PBEsol ΔSCF on r²SCAN geometries gives In on the P site in cubic indium(III) phosphide in F-43m, No. 216 (charge -2, atom: P with 4 In at 2.52 to 2.59 Å, 4.3 Å from the defect) (remark: such values missed their lab check, which had only other elements; one k-point can split like atoms by about 0.3 eV) a P 2p core-level shift relative to the perfect crystal of -0.54 eV.
r²SCAN+rVV10 on rev-vdW-DF2 geometries predicts that an ordered monolayer of the sulfonic acid C12H26O3S (R-SO3H → RSO3* + H*, R = dodecyl, H* on a surface anion) on uncoated GaN(10-10) substrate (4.06 molecules per nm², 2 per cell) (remark: this kind of calculation missed its lab check; such changes were mostly too negative) has a WF shift vs. uncoated substrate (flat-band vacuum-level step) of -0.02 eV.
LC-ωPBE-D3(BJ)/SMD//B3LYP-D4 gives the aqueous cleavage of the In-O bond of In(OH)2(H2O)-OZn(OH)(H2O)2 (a cluster model of an oxide of In, Ga, Zn or Sn, such as IGZO or ITO) by HF with H3O⁺ (3 further explicit waters, etchant at 1 mol/L, its parts already together, a path on which the metal first binds the new group) (remark: this method missed its lab check; includes the metal's uptake of water; the metal may hold too few waters; forms with a further bridge, which can be much lower, were left out) a relative Gibbs energy ΔG of the intermediate (bond uncleaved, incoming non-water group bound to the metal, 25 °C, separated reactants as zero) of -107.0 kJ mol⁻¹ and a free-energy change from the separated reactants to the second transition state (In–O bond scission accompanied by hydrogen transfer) at 25 °C of -63.1 kJ mol⁻¹.
PBEsol on HSE06 geometries predicts that a substitutional B impurity neighboring a substitutional Se impurity in silicon-I (charge 0, spin 1/2, about Cs symmetry, nucleus: Si with 4 Si at 2.36 Å, 5.85 Å from the atom with the most spin, mean of 4 alike) (remark: probably depends on the cell's size) has a Voronoi spin population of the atom of 0.006 electrons.